Simulation summary

compound & space group & case & theory & remark & result \\
\hline
PbSiP$_{2}$ & P3m1, No. 156 & - & PET-MAD-S 1.6 (machine-learned potential) & - & incompressibility 19 GPa \\
Al$_{3}$InN$_{4}$ & Amm2, No. 38 & Imm2 order & r2SCAN meta-GGA & - & enthalpy of formation -1.19 eV per atom \\
TiSiO$_{4}$ & Cmmm, No. 65 & - & DFT-LDA & without LO-TO splitting & ω$_{max}$(Γ) 868 cm-1 \\
VNiSi & F-43m, No. 216 & - & r2SCAN meta-GGA & - & DOS within ~0.2 eV of E$_{F}$ 1.109 states/eV per atom; average v$_{F}$ 1.522 10⁵ m/s; spin polarisation near the Fermi level 95.05 %; maximum local spin moment 0.909 μB \\